Within HSE06 on r2SCAN geometries, the coherent (111) twin boundary in cubic zinc sulfide (F$\bar{4}$3m, #216) (rotational twin, periodic array with a spacing of 34 Å) (remark: not checked against measurements) is found to have a calculated E$_{g}$ without the fault of 3.376 eV.
The inclusion of four hexagonally stacked layers on (111) in InSb (F-43m) (both faces together, repeated every 61 Å) was studied in TASK on r2SCAN geometries (remark: not checked against measurements), where its calculated E$_{g}$ without the fault equals 0.391 eV.
The ISF lying in the (111) plane of cubic cadmium telluride (F$\bar{4}$3m, #216) (3% compressive strain normal to the plane, including the work done against the constant normal stress, periodic repeat of 51 Å) was studied in HSE06 on r2SCAN geometries (remark: not checked against measurements), where its calculated E$_{g}$ without the fault equals 1.503 eV.
Within HSE06 on r2SCAN geometries, the I1 stacking fault on (0001) in InP (P63mc) (repeated every 51 Å) is found to have a calculated E$_{g}$ without the fault of 1.416 eV.
The coherent (111) twin boundary in cubic silicon carbide (F$\bar{4}$3m, #216) (rotational twin, 2% biaxial compressive strain in-plane, periodic images 36 Å apart) was studied in HSE06 on r2SCAN geometries (remark: not checked against measurements), where its calculated E$_{g}$ without the fault equals 2.103 eV.
The IDB* inversion domain boundary on (10$\bar{1}$0) in hexagonal zinc oxide (P6$_{3}$mc, #186) (with a periodicity of 31 Å) was studied in HSE06 on r2SCAN geometries (remark: not checked against measurements), where its calculated E$_{g}$ without the fault equals 2.544 eV.
The four-layer cubic inclusion on (0001) in hexagonal boron nitride (P6$_{3}$mc, #186) (for the pair of interfaces, repeat distance 55 Å) was studied in r²SCAN (remark: not checked against measurements), where its calculated E$_{g}$ without the fault equals 5.735 eV.
Within HSE06 on r2SCAN geometries, the ISF lying in the (111) plane of cubic zinc telluride (F$\bar{4}$3m, #216) (with a periodicity of 49 Å) is found to have a calculated E$_{g}$ without the fault of 2.238 eV.
The coherent (111) twin boundary in cubic boron arsenide (F$\bar{4}$3m, #216) (rotational twin, 2% biaxial compressive strain in-plane, periodic images 36 Å apart) was studied in HSE06 on r2SCAN geometries (remark: not checked against measurements), where its calculated E$_{g}$ without the fault equals 1.695 eV.